At the DFT (r2SCAN) level, a neutral N vacancy (site 3 of 3) in HfZr3N2 in Cmmm (24-atom cell, from the pure elements) shows an E$_{f}$ of 4.32 eV.
At the DFT (r2SCAN) level, BaScAuTe$_{3}$ in No. 63 shows a conduction-band effective mass of 0.79 m₀.
At the PET-OMat-S (machine-learned potential) level, Pb substituting for In (site 2 of 2) in In3AlAs2Sb2 in Amm2 (1 in 12) shows a substitution energy E$_{sub}$ of 0.79 eV.
At the DFT (r2SCAN) level, BaRhAl$_{6}$ in No. 123 shows a cell parameter a of 4.368 angstrom and a c of 8.588 angstrom.
According to DFT (r2SCAN), substitutional P on the B site in hR24-WB$_{3}$ (1 in 24) has an electronic density of states near the Fermi level (within about 0.4 eV) of 0.151 states/eV per atom.
According to CAM-B3LYP, substitutional Ru on the Ti site in Cs$_{2}$TlTiCl$_{6}$ in No. 225 (1 in 4) has a highest spin moment of any atom of 0.594 Bohr magnetons.
According to DFT (r2SCAN), the BeCd$_{2}$SeTe$_{2}$(010) surface in No. 44 (6.4 Å film) has an electron affinity of 3.84 eV.
According to DD-PBE0, Sc$_{4}$C$_{3}$ in No. 220 has a calculated largest gap near E$_{F}$ of 0.651 eV and a calculated highest occupied to lowest unoccupied eigenvalue gap of 0.651 eV.